First-principles data

With WC, we obtain for substitutional gold on the molybdenum site in layered hexagonal MoMgN2 (1 out of 8) (remark: doubtful) a net spin moment of the cell of 0.206 μB and a largest spin moment on one atom of 0.043 μB.
With PBEsol, we obtain for a thin film exposing the (11-20) face of ordered Sc2In0.5Al0.5 (thickness ≈ 7 Å) a density of states within about 0.2 eV of the Fermi level of 1.393 states/eV per atom.